Relaxed structures from a DFT study of SiF2N(CH3)2 adsorbed on Si-terminated Mo5Si3(110)

They can include metastable forms and reference structures, such as a clean host or a free molecule. Learned potentials proposed many of the starting structures, and made any amorphous part.

A slab (C2F2H6Mo30NSi25), relaxed in rev-vdW-DF2 with the first 21 atoms held:
66
Lattice="10.0396 0 0 -0.743 10.012 0 0 0 25" pbc="T T F"
Si 9.141 0.834 6
Si 7.344 2.503 6
Si 5.547 4.172 6
Si 3.75 5.84 6
Si 1.953 7.509 6
Si 0.156 9.178 6
Mo 6.842 0.161 7.01
Mo 1.4 1.508 7.01
Mo 3.248 3.498 7.01
Mo 7.846 4.845 7.01
Mo -0.346 6.835 7.01
Mo 4.251 8.183 7.01
Si 4.121 0.834 7.129
Si 0.527 4.172 7.129
Si 6.973 7.509 7.129
Mo 8.93 2.409 8.058
Mo 5.758 2.597 8.058
Mo 5.335 5.746 8.058
Mo 2.164 5.935 8.058
Mo 1.741 9.083 8.058
Mo 8.61 9.272 8.058
Mo 5.01 0.019 9.425
Si 0.774 0.835 9.381
Si 7.474 0.832 9.379
Mo 3.242 1.659 9.427
Mo 1.411 3.36 9.423
Si 3.87 4.177 9.38
Si 7.235 4.184 9.382
Si 0.265 7.494 9.428
Si 3.624 7.508 9.381
Mo 6.095 8.33 9.42
Mo -0.356 5 9.453
Mo 7.863 6.689 9.457
Mo 8.942 2.437 10.721
Mo 5.76 2.601 10.708
Mo 5.359 5.765 10.716
Mo 1.755 9.096 10.696
Mo 8.62 9.234 10.746
Mo 2.124 5.945 10.755
Mo 6.851 0.156 11.734
Mo 1.429 1.563 11.726
Mo 3.241 3.502 11.736
Mo 4.306 8.214 11.723
Si 4.132 0.842 11.83
Si 0.528 4.174 11.812
Si 6.976 7.522 11.816
Mo 7.817 4.831 11.867
Mo -0.315 6.853 12.056
Si 9.163 0.854 12.728
Si 3.775 5.863 12.722
Si 0.222 9.27 12.731
Si 7.344 2.465 12.756
Si 5.511 4.16 12.752
Si 2.048 7.591 12.751
Si 8.012 5.5 14.216
N 9.513 6.502 14.437
H 0.724 4.764 14.461
F 6.86 6.46 14.849
H 8.506 8.322 14.921
C 0.574 5.697 15.024
H 1.514 6.272 14.994
C 9.31 7.686 15.309
F 8.151 4.371 15.381
H 0.203 8.269 15.363
H 0.342 5.444 16.071
H 9.039 7.362 16.329

A slab (C2F2H6Mo30NSi25), relaxed in rev-vdW-DF2 with the first 21 atoms held:
66
Lattice="10.0396 0 0 -0.743 10.012 0 0 0 25" pbc="T T F"
Si 9.141 0.834 6
Si 7.344 2.503 6
Si 5.547 4.172 6
Si 3.75 5.84 6
Si 1.953 7.509 6
Si 0.156 9.178 6
Mo 6.842 0.161 7.01
Mo 1.4 1.508 7.01
Mo 3.248 3.498 7.01
Mo 7.846 4.845 7.01
Mo -0.346 6.835 7.01
Mo 4.251 8.183 7.01
Si 4.121 0.834 7.129
Si 0.527 4.172 7.129
Si 6.973 7.509 7.129
Mo 8.93 2.409 8.058
Mo 5.758 2.597 8.058
Mo 5.335 5.746 8.058
Mo 2.164 5.935 8.058
Mo 1.741 9.083 8.058
Mo 8.61 9.272 8.058
Mo 5.002 0.014 9.427
Si 0.784 0.824 9.383
Si 7.46 0.836 9.38
Mo 3.239 1.654 9.426
Mo 1.411 3.352 9.435
Si 3.876 4.168 9.387
Si 7.212 4.164 9.387
Mo -0.359 4.986 9.425
Mo 7.848 6.686 9.426
Si 0.266 7.512 9.378
Si 3.636 7.499 9.382
Mo 6.088 8.319 9.433
Mo 8.97 2.412 10.711
Mo 2.135 5.913 10.703
Mo 1.749 9.102 10.726
Mo 8.591 9.249 10.734
Mo 5.736 2.571 10.757
Mo 5.348 5.738 10.778
Mo 6.828 0.128 11.73
Mo 7.873 4.859 11.744
Mo -0.372 6.805 11.736
Mo 4.257 8.218 11.73
Si 4.116 0.835 11.808
Mo 1.389 1.501 11.762
Mo 3.221 3.496 11.844
Si 0.517 4.175 11.83
Si 6.968 7.499 11.843
Si 7.415 2.501 12.684
Si 3.69 5.879 12.704
Si 1.929 7.501 12.733
Si 9.143 0.813 12.769
Si 5.584 4.116 12.839
Si 0.153 9.169 12.766
Si 3.305 3.293 14.299
N 5.117 3.818 14.741
H 5.771 1.786 14.879
F 3.253 1.868 15.079
H 4.677 5.874 15.125
F 2.466 4.228 15.327
C 5.87 2.73 15.426
H 6.935 3.003 15.5
C 5.269 5.056 15.557
H 6.33 5.351 15.577
H 5.456 2.595 16.437
H 4.913 4.867 16.58

A slab (C2F2H6Mo30NSi25), relaxed in rev-vdW-DF2 with the first 21 atoms held:
66
Lattice="10.0396 0 0 -0.743 10.012 0 0 0 25" pbc="T T F"
Si 9.141 0.834 6
Si 7.344 2.503 6
Si 5.547 4.172 6
Si 3.75 5.84 6
Si 1.953 7.509 6
Si 0.156 9.178 6
Mo 6.842 0.161 7.01
Mo 1.4 1.508 7.01
Mo 3.248 3.498 7.01
Mo 7.846 4.845 7.01
Mo -0.346 6.835 7.01
Mo 4.251 8.183 7.01
Si 4.121 0.834 7.129
Si 0.527 4.172 7.129
Si 6.973 7.509 7.129
Mo 8.93 2.409 8.058
Mo 5.758 2.597 8.058
Mo 5.335 5.746 8.058
Mo 2.164 5.935 8.058
Mo 1.741 9.083 8.058
Mo 8.61 9.272 8.058
Si 0.778 0.829 9.38
Si 7.453 0.821 9.382
Mo 3.237 1.646 9.424
Mo 1.407 3.347 9.427
Si 3.874 4.171 9.381
Si 7.214 4.173 9.379
Mo -0.361 4.987 9.425
Mo 7.85 6.688 9.42
Si 0.282 7.509 9.381
Si 3.641 7.524 9.428
Mo 5.004 0.006 9.454
Mo 6.082 8.328 9.457
Mo 8.927 2.404 10.708
Mo 5.745 2.569 10.721
Mo 5.325 5.784 10.746
Mo 2.151 5.923 10.695
Mo 8.586 9.252 10.716
Mo 1.782 9.073 10.755
Mo 1.408 1.504 11.737
Mo 3.219 3.441 11.726
Mo 7.837 4.85 11.734
Mo -0.401 6.803 11.724
Si 4.121 0.831 11.814
Si 0.517 4.164 11.829
Si 6.969 7.496 11.818
Mo 6.87 0.176 11.867
Mo 4.221 8.162 12.059
Si 5.525 4.152 12.728
Si 3.682 5.747 12.731
Si 1.857 7.427 12.75
Si 0.131 9.154 12.722
Si 9.177 0.846 12.751
Si 7.344 2.541 12.755
Si 5.923 9.533 14.218
N 4.442 8.502 14.437
H 3.891 0.195 14.476
H 5.49 6.698 14.898
F 7.091 8.602 14.867
H 2.403 8.679 15.02
C 3.328 9.279 15.038
C 4.676 7.314 15.298
F 6.496 0.656 15.372
H 3.755 6.711 15.353
H 3.566 9.536 16.083
H 4.946 7.635 16.319

A slab (C2F2H6Mo30NSi25), relaxed in rev-vdW-DF2 with the first 21 atoms held:
66
Lattice="10.0396 0 0 -0.743 10.012 0 0 0 25" pbc="T T F"
Si 9.141 0.834 6
Si 7.344 2.503 6
Si 5.547 4.172 6
Si 3.75 5.84 6
Si 1.953 7.509 6
Si 0.156 9.178 6
Mo 6.842 0.161 7.01
Mo 1.4 1.508 7.01
Mo 3.248 3.498 7.01
Mo 7.846 4.845 7.01
Mo -0.346 6.835 7.01
Mo 4.251 8.183 7.01
Si 4.121 0.834 7.129
Si 0.527 4.172 7.129
Si 6.973 7.509 7.129
Mo 8.93 2.409 8.058
Mo 5.758 2.597 8.058
Mo 5.335 5.746 8.058
Mo 2.164 5.935 8.058
Mo 1.741 9.083 8.058
Mo 8.61 9.272 8.058
Mo 4.999 0.013 9.424
Si 0.78 0.841 9.401
Si 7.467 0.832 9.378
Mo 1.412 3.348 9.447
Si 3.864 4.159 9.391
Si 7.223 4.164 9.379
Mo -0.358 4.989 9.415
Mo 7.848 6.683 9.426
Si 0.277 7.51 9.377
Si 3.62 7.513 9.381
Mo 6.084 8.323 9.428
Mo 3.234 1.654 9.451
Mo 8.962 2.401 10.74
Mo 5.732 2.585 10.722
Mo 5.332 5.744 10.721
Mo 2.151 5.916 10.72
Mo 1.732 9.117 10.744
Mo 8.587 9.243 10.704
Mo 6.806 0.134 11.722
Mo 7.854 4.837 11.732
Mo -0.368 6.8 11.72
Mo 4.244 8.189 11.739
Si 4.131 0.826 11.821
Si 0.506 4.19 11.801
Si 6.963 7.496 11.84
Mo 1.394 1.497 11.862
Mo 3.242 3.507 11.881
Si 7.345 2.483 12.731
Si 1.931 7.5 12.736
Si 9.086 0.766 12.757
Si 5.586 4.17 12.755
Si 3.741 5.866 12.757
Si 0.094 9.119 12.764
F 1.572 1.746 14.303
Si 2.512 3.127 14.259
F 1.526 4.249 14.891
H 3.915 0.795 15.023
H 5.417 1.767 14.978
C 4.455 1.619 15.512
N 3.645 2.827 15.533
H 5.236 4.249 15.63
C 4.308 3.95 16.17
H 3.639 4.819 16.218
H 4.689 1.307 16.544
H 4.6 3.68 17.199

A slab (C2F2H6Mo30NSi25), relaxed in rev-vdW-DF2 with the first 21 atoms held:
66
Lattice="10.0396 0 0 -0.743 10.012 0 0 0 25" pbc="T T F"
Si 9.141 0.834 6
Si 7.344 2.503 6
Si 5.547 4.172 6
Si 3.75 5.84 6
Si 1.953 7.509 6
Si 0.156 9.178 6
Mo 6.842 0.161 7.01
Mo 1.4 1.508 7.01
Mo 3.248 3.498 7.01
Mo 7.846 4.845 7.01
Mo -0.346 6.835 7.01
Mo 4.251 8.183 7.01
Si 4.121 0.834 7.129
Si 0.527 4.172 7.129
Si 6.973 7.509 7.129
Mo 8.93 2.409 8.058
Mo 5.758 2.597 8.058
Mo 5.335 5.746 8.058
Mo 2.164 5.935 8.058
Mo 1.741 9.083 8.058
Mo 8.61 9.272 8.058
Mo 5.001 0.017 9.415
Si 0.776 0.84 9.371
Si 7.463 0.835 9.375
Mo 3.241 1.667 9.439
Mo 1.413 3.354 9.43
Si 3.86 4.17 9.418
Si 7.207 4.179 9.376
Mo -0.353 4.991 9.423
Mo 7.857 6.693 9.431
Si 0.298 7.493 9.379
Si 3.622 7.496 9.383
Mo 6.089 8.329 9.428
Mo 8.942 2.425 10.718
Mo 5.723 2.59 10.732
Mo 5.355 5.767 10.747
Mo 1.756 9.111 10.713
Mo 8.589 9.247 10.713
Mo 2.164 5.907 10.781
Mo 6.831 0.162 11.727
Mo 1.379 1.49 11.717
Mo 7.896 4.861 11.711
Mo -0.342 6.842 11.732
Mo 4.267 8.267 11.718
Si 4.119 0.835 11.814
Si 0.535 4.178 11.796
Si 6.976 7.512 11.843
Mo 3.246 3.451 11.927
Si 9.127 0.82 12.741
Si 7.358 2.505 12.744
Si 5.633 4.184 12.727
Si 1.956 7.572 12.74
Si 3.822 5.976 12.785
Si 0.145 9.186 12.752
N 2.963 3.221 14.375
H 1.25 1.972 14.479
H 0.881 3.72 14.511
H 3.487 1.178 14.603
H 4.879 2.297 14.641
Si 3.493 4.894 14.775
C 1.58 2.951 14.861
C 3.837 2.161 14.955
F 2.284 5.539 15.624
F 4.697 4.793 15.835
H 1.559 2.923 15.964
H 3.788 2.184 16.056
